DFT results

monoclinic HfO2(010) between TiN(001) electrodes, N atom (bonded to 5 Ti at 2.04 to 2.18 Å and 1 Hf at 2.68 Å; in the electrode's outer plane) in a stack
functional: LAK ΔSCF on r2SCAN geometries
remark: atoms' shifts narrowly missed their lab check; one small model of the interface; the stack has a lower, rebuilt form
binding energy of the nitrogen 1s core level from the Fermi energy, calibrated using one experimental line: 396.84 eV
ΔEB(N 1s) relative to the mean line inside the electrode: -0.13 eV

clean (111) surface of copper, reaction [C5HF6O2]* + HfCl4 → Cl* + [C5HF6O2]HfCl3* at a full inhibitor layer of hexafluoroacetylacetone (enol) (bound by Hhfac → C5HO2F6* + ½ H2; 2.7 per nm²), surface cell area 1.48 nm², p = 10 Pa
functional: transition-state theory on r2SCAN+rVV10
remark: not checked against measurements; a higher saddle may lie on the way; from a constrained structure, not a true saddle; the top may be a constrained point on the way into the layer; with estimated vibrations
Arrhenius activation energy for reaction from the adsorbed state (250 °C): 0.63 eV
log10 of the prefactor of the reaction from the adsorbed state in s⁻¹ at 250 °C: 13.6
log10 of the rate constant from the adsorbed state in s⁻¹ at 250 °C: 7.5
log10 of the reaction probability at 250 °C: -5.7

hydroxylated monoclinic HfO2(-111), with 2.3 terminal OH and 2.3 bridging OH per nm², band of the O-H stretch of OH bonded to Hf (one mode per cell) at the reacting site before the step O-H* + SiMe2(NMe2)2 → O-SiMe2(NMe2)* + HNMe2, 1.3 nm² cell
functional: DFT (PBEsol)
mean internuclear distance r of the bonds taking part in the stretch: 0.972 Å

gas-phase dissociative ionization e⁻ + n-C4H10 → nPr⁺ (rearranged) + CH3 + 2 e⁻, parent molecule: butane
functional: CCSD(T)//ωB97X-D3(BJ)
0 K thermochemical limit for the reaction: 11.03 eV

Ru(Me-amd)2(CO)2 adsorbed on Ru(0001), Me-amd: N,N'-dimethylacetamidinate
functional: detailed balance with unit sticking on r2SCAN+rVV10//rev-vdW-DF2
remark: the same calculation in rev-vdW-DF2 missed its lab check on binding energies
log10 of the desorption rate constant in s⁻¹ at 200 °C: -22.0
log10 of the desorption rate constant in s⁻¹ at 300 °C: -14.0
log10 of the desorption rate constant in s⁻¹ at 400 °C: -8.4

Si, N interstitial next to a substitutional Sb atom (N_i–Sb_Si), spin-polarized, total moment 0 μB at charge state +2 and 1 μB at charge state +1
functional: HSE06 hybrid DFT
remark: other motions may carry the capture; such barriers missed their lab check, and real ones can be far lower
Marcus barrier height for electron trapping at the defect with charge +2: 1.26 eV

the gas-phase dissociation Fe(CO)(NO)2 → Fe(NO)2 + CO
functional: r2SCAN-D4//ωB97X-D3(BJ)
remark: not checked against measurements
bond cleavage energy at 0 K: 1.76 eV

reaction SiHF2-SiH3 + OH⁻ (Si-Si cleavage, aqueous, Si cluster model), microsolvated by 3 extra waters, 1 mol/L etchant, associative route, not the most favorable path found
functional: r2SCAN-D4/SMD//B3LYP-D4
remark: this method missed its lab check; rough, as a constrained structure stands in for a saddle
Gibbs free energy barrier at 25 °C (largest rise from the reactants or any preceding minimum): 50.2 kJ mol⁻¹

SiMe3(NMe2) adsorbed on bare Si0.5Ge0.5(100), with buckled dimers (p(2×2)), coverage 0.82 per nm², intact
functional: ωB97M-V//r2SCAN+rVV10
remark: the same calculation in r2SCAN+rVV10 missed its lab check; one random arrangement of the alloy
adsorption energy E_ads (negative = exothermic): -1.95 eV

gas-phase dissociative ionization e⁻ + MgEt(OH) → MgEt⁺ + OH + 2 e⁻
functional: r2SCAN-D4//ωB97X-D3(BJ)
remark: not checked against measurements
0 K thermochemical limit for the reaction: 11.04 eV

gas-phase dissociative ionization e⁻ + SiH3(OEt) → SiH3 + OEt⁺ (rearranged) + 2 e⁻
functional: PBE0-D3(BJ)//ωB97X-D3(BJ)
remark: not checked against measurements
0 K thermochemical limit for the reaction: 10.79 eV

monoclinic (P21/c) ZrO2 with Lu on 6.25% of the cation sites and compensating vacancies on 1.56% of the O sites, clamped to the polar phase's (001) plane at +2% biaxial strain, in its own lowest orientation, one quasi-random Zr30Lu2O63 cell
functional: r2SCAN+rVV10
ECN(Lu): 6.3
mean Lu bond length: 2.203 Å
ECN(Zr): 6.6
mean Zr bond length: 2.139 Å
ECN(O): 3.4
mean O bond length: 2.143 Å